DFT results

Calculations on C12H20ClN5 in P-1, No. 2 with HSE06 yield a theoretical band gap of 4.93 eV. With r2SCAN, we obtain for RbRa2AtO6 in R-3 a theoretical band gap of 1.89 eV. With r2SCAN, we obtain for V6MnSi in Pm-3, No. 200 a theoretical band gap of 0.00 eV. With HSE06, we obtain for LaAgBr4 in C2/m a theoretical band gap of 3.44 eV. Calculations on Sr2CuWO6 in C2/m, No. 12 with HSE06 yield a theoretical band gap of 3.85 eV. Calculations on Ra2AcBiO6 in R-3, No. 148 with HSE06 yield a theoretical band gap of 3.39 eV. With HSE06, we obtain for Ni3Pd7 in C2/m, No. 12 a theoretical band gap of 0.00 eV. With HSE06, we obtain for CsLaGe2O6 in C2/c, No. 15 a theoretical band gap of 5.42 eV. Calculations on Cs2Mg2SbAs in P4mm, No. 99 with HSE06 yield a theoretical band gap of 1.53 eV. Calculations on Cs4PuS4 in I-42m, No. 121 with HSE06 yield a theoretical band gap of 2.36 eV. With HSE06, we obtain for TlCrWO6 in P312 a theoretical band gap of 2.12 eV. With HSE06, we obtain for C7H7Cl2N in P2_1/c, No. 14 a theoretical band gap of 5.06 eV. With r2SCAN, we obtain for Ba2Zn15Ga2 in R-3m, No. 166 a theoretical band gap of 0.00 eV. With HSE06, we obtain for CaAlNbO5 in C2/c, No. 15 a theoretical band gap of 4.79 eV. With HSE06, we obtain for AuAlSe2 in Ibam, No. 72 a theoretical band gap of 2.03 eV. With HSE06, we obtain for Cs5SbO4F2 in Amm2, No. 38 a theoretical band gap of 4.68 eV.